First-principles data

FeRuCo2Ni2 (Pm), -1% uniaxial strain along [010]
functional: DFT (PBE)
first-shell Fe bond distance (max.): 2.574 Å
mean strain normal to the load axis: 0.304 %

Cl₄CrFe (Cm, No. 8), -2.4% biaxial strain in the (001) plane
functional: rev-vdW-DF2
first-shell Fe bond distance (max.): 2.473 Å
lattice strain perpendicular to the (001) planes: 1.706 %

FeCoB (Amm2), -1.5% uniaxial strain along [100]
functional: DFT (PBE)
first-shell Fe bond distance (max.): 2.723 Å
mean strain normal to the load axis: 0.496 %

CsFeS2 (Immm), -1.5% biaxial strain in the (001) plane
functional: DFT (PBE)
first-shell Fe bond distance (max.): 2.218 Å
lattice strain perpendicular to the (001) planes: 1.238 %

CuFeLa₄O₈ (Cmmm, No. 65)
functional: DFT (PBEsol)
first-shell Fe bond distance (max.): 1.883 Å

Co₅Fe₃ (Pmm2, No. 25), -0.75% uniaxial strain along [001]
functional: DFT (PBE)
first-shell Fe bond distance (max.): 2.461 Å
mean strain normal to the load axis: 0.206 %

B₂CoFe (Pmn2₁, No. 31), -1% biaxial strain in the (010) plane
functional: DFT (PBE)
first-shell Fe bond distance (max.): 2.155 Å
lattice strain perpendicular to the (010) planes: 1.206 %

MnFe2 (Cmme), +0.8% biaxial strain in the (100) plane
functional: DFT (PBEsol)
first-shell Fe bond distance (max.): 2.433 Å
lattice strain perpendicular to the (100) planes: -0.935 %

marcasite-type FeSe2 (Pnnm), +3% uniaxial strain along [001]
functional: DFT (PBE)
remark: doubtful
first-shell Fe bond distance (max.): 2.409 Å
mean strain normal to the load axis: -0.637 %

Fe₇Mn (P2/m, No. 10), +1% biaxial strain in the (001) plane
functional: DFT (PBE)
first-shell Fe bond distance (max.): 2.480 Å
lattice strain perpendicular to the (001) planes: -0.786 %

Co₂Fe₃Ni₇ (Pmmm, No. 47), -2% biaxial strain in the (001) plane
functional: DFT (PBE)
first-shell Fe bond distance (max.): 2.529 Å
lattice strain perpendicular to the (001) planes: 2.330 %

FeW (Cmmm, No. 65), -1% uniaxial strain along [001]
functional: DFT (PBEsol)
first-shell Fe bond distance (max.): 3.147 Å
mean strain normal to the load axis: 0.278 %

B₄Fe₇Ni (Amm2, No. 38), at 5 GPa
functional: DFT (PBE)
first-shell Fe bond distance (max.): 2.682 Å
relative volume change: -2.075 %

Co₃Fe (Cmmm, No. 65), +0.75% uniaxial strain along [001]
functional: DFT (PBEsol)
first-shell Fe bond distance (max.): 2.499 Å
mean strain normal to the load axis: -0.224 %

FeSb₂Sc₃Y₃ (Amm2, No. 38), +1% uniaxial strain along [010]
functional: r2SCAN meta-GGA
first-shell Fe bond distance (max.): 2.899 Å
mean strain normal to the load axis: -0.259 %

FeO₂Se₂Ta (P2/m, No. 10), +1.5% uniaxial strain along [001]
functional: DFT (PBEsol)
first-shell Fe bond distance (max.): 2.146 Å
mean strain normal to the load axis: -0.484 %

BiFe₂O₆Ti (R3, No. 146), +2.4% uniaxial strain along [1-100]
functional: DFT (PBEsol)
remark: not the ground state; doubtful: the result may have an error that comes from the set-up or the analysis
first-shell Fe bond distance (max.): 2.204 Å

B₄CoFeNi₂ (Pmm2, No. 25)
functional: DFT (PBE)
first-shell Fe bond distance (max.): 2.145 Å

CoFeNi (Imm2, No. 44), -0.5% uniaxial strain along [010]
functional: DFT (PBEsol)
first-shell Fe bond distance (max.): 2.491 Å
mean strain normal to the load axis: 0.204 %

FePdB2 (Amm2), +2.4% biaxial strain in the (001) plane
functional: DFT (PBE)
first-shell Fe bond distance (max.): 2.289 Å
lattice strain perpendicular to the (001) planes: -3.254 %

iron(III) tantalate (FeTaO₄) (P2₁/c, No. 14), +1.2% uniaxial strain along [100]
functional: DFT (PBE)
first-shell Fe bond distance (max.): 2.073 Å
mean strain normal to the load axis: -0.368 %

Fe₂SSe (P2₁/m, No. 11), -2% uniaxial strain along [100]
functional: DFT (PBE)
first-shell Fe bond distance (max.): 2.743 Å
mean strain normal to the load axis: 0.768 %